Compound	Case	Functional	Remark	Photon energy at which the O K-edge absorption cross section first reaches 0.25 Mb [eV]	E_centroid (O K-edge XAS, 528–548 eV) [eV]	Photon energy hν of the single maximum in the O K-edge photoabsorption cross-section [eV]
amorphous InGaZnO₄	O atom (neighbours Ga at 1.80 Å (which has 4 O), Zn at 1.99 Å (4 O), Zn at 2.04 Å (5 O)), no defects, quench no. 1, restructured to lower energy, spectral broadening 1 eV, energy calibration based on the experimental peak position of ZnO	r2SCAN with a full core hole	such values missed their lab check; a learned potential made the glass	531.71	538.61	536.3